Calculated properties

formula, space group, case, functional, remark, result
lanthanum gold selenide (La₅AuSe₄), Immm, "(011) surface plane, Au termination above La", r2SCAN+rVV10, -, work function 2.92 eV
α-quartz SiO₂, P3₂21, Zn-on-Si substitution, DD-RSH-CAM, -, "PL FWHM (300 K, electron capture, initial charge -1) 0.96 eV"
GdAl₀.₆₂₅Sc₀.₃₇₅O₃, Pnma, random-alloy phase, r²SCAN, -, mixing enthalpy 26.8 meV per atom; alloy interaction parameter 0.571 eV per shared site; spin magnetisation per atom 0.00 Bohr magnetons per atom; density 7.08 g cm⁻³; relative volume of mixing ΔV_mix/V_Vegard 0.7 %
ZnZrNb2O8, P2, "Nb vacancy, site 1d at 0.5 0.89 0.5", r2SCAN with HSE06 band edges, further charges may be stable, trap level Et − Ev (3+/2+) 0.89 eV; trap depth Ec − Et (3+/2+) 3.97 eV; trap level Et − Ev (2+/+) 1.06 eV; trap depth Ec − Et (2+/+) 3.79 eV; trap level Et − Ev (+/0) 1.07 eV; trap depth Ec − Et (+/0) 3.79 eV
La-Sn-Bi compound La₄SnBi₂, I-42d, "(110) surface plane, Sn termination above La and, on the other side, La termination above Bi", r2SCAN+rVV10, -, average surface formation energy 1.01 J/m2; isotropic part of the mean tensile surface stress 0.3 N/m
Cu3Sn, P63/mmc, "neutral Sn vacancy, Sn-rich", r²SCAN, ends as Cu on Sn's site beside a vacancy of Cu, E_f 0.90 eV
Ba6Au3In, P21/m, "neutral Au vacancy, site 2e at 0.34 0.25 0.92, Au-rich", r²SCAN, -, formation energy of the unrelaxed defect 1.56 eV
cesium tungsten chloride (Cs₃W₂Cl₉), P6₃/mmc, "(0001) surface plane, Cs termination above 3 Cl, from the bulk band edges", r2SCAN+U+rVV10, -, electron affinity χ 1.79 eV
magnesium zinc oxide (Mg₂ZnO₃), Cmc2₁, "N-on-O substitution, Wyckoff position 4a (0, 0.33, 0.89)", HSE06, -, trap level Et − Ev (2+/+) 0.46 eV; trap depth Ec − Et (2+/+) 3.83 eV; trap level Et − Ev (+/0) 0.84 eV; trap depth Ec − Et (+/0) 3.46 eV; trap level Et − Ev (0/−) 2.49 eV; trap depth Ec − Et (0/−) 1.80 eV
Yb-Mg-Bi compound YbMg₂Bi₂, P-3m1, "(11-21) surface plane, Mg termination above Bi", r2SCAN+rVV10, -, outward relaxation of surface Mg atoms relative to the slab center -0.93 Å
rutile TiO2, P42/mnm, Mg on Ti's site next to Nb on Ti's site, r²SCAN, sensitive to the host's soft mode; the host may rearrange around Mg_Ti–Nb_Ti(+1), trap level Et − Ev (+/−) -0.39 eV
copper zirconium telluride (Cu₂ZrTe₃), C2/m, "F-on-Te substitution, most favourable growth environment for this defect, position 4i, (x, y, z) = (0.42, 0, 0.64)", r2SCAN+rVV10 with HSE06 band edges, -, formation energy at the VBM for charge state +1 1.80 eV; formation energy at the VBM for charge state 0 2.04 eV
calcium manganese phosphide (CaMn₂P₂), I4/mmm, "(101) surface plane, P termination above Mn", r²SCAN, -, surface formation energy 0.89 J/m2
hafnium zirconium nitride (HfZrN₂), P6₃/mmc, "(10-11) surface plane, half a plane of Hf termination above Zr", r²SCAN, -, work function 3.14 eV
magnesium cadmium telluride (MgCd₃Te₄), I-42m, "(110) surface plane, MgCdTe₂ termination above Cd₂Te₂, from the bulk band edges", r2SCAN+rVV10, -, electron affinity χ 4.02 eV
sodium silicide (NaSi), C2/c, "missing Si atom, crystallographic site 8f, atomic coordinates (0.06, 0.2, 0.69)", r2SCAN with HSE06 band edges, -, zero-phonon line for electron capture in charge state +1 1.05 eV; relaxation energy for electron capture in charge state +1 0.31 eV; average vibrational quantum for electron capture by a centre of charge +1 32 meV; lower-bound Huang-Rhys factor for capture of an electron by the defect with charge +1 9.6; classical barrier for nonradiative electron capture in the +1 charge state 0.45 eV; luminescence band maximum for radiative capture of an electron by the defect with charge +1 0.75 eV